Compound; System; Theory; Remark; Quadrupole coupling C_Q of ¹⁷O [MHz]
amorphous InGaZnO4 (cooled at 270 K/ps); "O atom (bonded to 2 Ga and 2 Zn; 2.84 Å from the defect) at an O vacancy holding two H (charge 0; as two H on metals; the missing O was bonded to 3 Zn; nearest metals Zn at 1.6 Å, Zn at 2.1 Å, Zn at 2.3 Å, Zn at 3.1 Å and In at 3.7 Å)"; LAK on r2SCAN geometries; "such values missed their lab check; a learned potential made the glass"; -2.73
amorphous In-Ga-Zn oxide (In:Ga:Zn = 2:1:2); "O atom (bonded to 3 In and 1 Zn; 3.10 Å from the defect) at an O vacancy holding one H (charge -1; as H on metal; the missing O was bonded to 3 In; nearest metals In at 2.1 Å, In at 2.1 Å, In at 2.2 Å, Ga at 3.3 Å and In at 3.3 Å)"; LAK on r2SCAN geometries; "such values missed their lab check; a learned potential made the glass; metals trap two of the electrons, and in HSE06 such forms are almost never as stable as charge +1"; -2.21